Calculated properties

ordered In0.5Ga0.25Al0.25Te (I-42m), neutral Ga self-interstitial (Ga_{i}), simulation box of 32 atoms by N12 => calculated HOMO-LUMO energy gap ΔEHL 0.000 eV
Sr2GeO4 (P21/c), substitutional Ru impurity at the Ge site (Ru_{Ge}), 1-in-4 replacement by MN12-SX => calculated HOMO-LUMO energy gap ΔEHL 3.002 eV
In8Ga4B4As15N (Cm) by HSE => calculated HOMO-LUMO energy gap ΔEHL 0.056 eV
Li2MgSi (F-43m), substitutional Pb impurity at the Li site (Pb_{Li}) (next to 4 Li and 4 Si), 1-in-32 replacement by optB86b-vdW => calculated HOMO-LUMO energy gap ΔEHL 0.000 eV
Sr2CaSnTe4 (P2/m), substitutional Al impurity at the Sn site (Al_{Sn}), 1-in-4 replacement by GW (G₀W₀@r2SCAN) => calculated HOMO-LUMO energy gap ΔEHL 0.706 eV
ordered TiSnS0.5Se3.5 (P3m1), neutral Se self-interstitial (Se_{i}), simulation box of 36 atoms by HSEsol (remark: doubtful: the cells may differ in a second way, such as a distortion that only some of them made, so their differences needn't come from the stated change) => calculated HOMO-LUMO energy gap ΔEHL 0.000 eV
In5Ga2P2As5 (Imm2), neutral As antisite on the In site (As_{In}) (next to 3 As and 1 P), simulation box of 28 atoms by GGA-PBEsol => calculated HOMO-LUMO energy gap ΔEHL 0.062 eV
GeAs2Te4 (R-3m), substitutional Fe impurity at the Ge site (Fe_{Ge}), 1-in-4 replacement by rVV10 => calculated HOMO-LUMO energy gap ΔEHL 0.000 eV